Within mTASK, triclinic LuO$_2$ in No. 2 is found to have a density of states within about 0.2 eV of the Fermi level of 0.463 states/eV per atom.

orthorhombic TiTa$_2$NbC$_4$ in No. 25 was studied in optPBE-vdW, where its density of states within about 0.2 eV of the Fermi level equals 0.350 states/eV per atom.

orthorhombic W$_3$Mo in No. 71 was studied in HISS, where its density of states within about 0.2 eV of the Fermi level equals 0.298 states/eV per atom and its mean Fermi velocity equals 8.905 10⁵ m/s.

Within rSCAN, L12 NbIr$_3$ (at 2 GPa) is found to have a density of states within about 0.2 eV of the Fermi level of 0.347 states/eV per atom and a mean Fermi velocity of 6.556 10⁵ m/s.

tetragonal DyIrSi$_3$ in No. 107 (+1% uniaxial strain along [100]) was studied in PBEsol+U, where its density of states within about 0.2 eV of the Fermi level equals 0.288 states/eV per atom, its spin polarisation near the Fermi level equals -3.00 % and its largest spin moment on one atom equals 4.938 μB. Experimentally, unstrained DyIrSi3 (I4mm) has an ordered moment of 8.7 μB (for Dy, average moment, incommensurate modulated structure, 161Dy Mossbauer).

tetragonal Ta$_3$Be$_2$ in No. 127 (on the lattice of Ta3B2) was studied in DFT-PBEsol, where its density of states within about 0.2 eV of the Fermi level equals 0.795 states/eV per atom.

tetragonal LaIr$_2$P$_2$ in No. 139 (at 6 GPa) was studied in r2SCAN+rVV10, where its density of states within about 0.2 eV of the Fermi level equals 0.484 states/eV per atom.

rhombohedral TaV$_2$C$_2$ in No. 166 was studied in DFT-r2SCAN, where its density of states within about 0.2 eV of the Fermi level equals 0.493 states/eV per atom.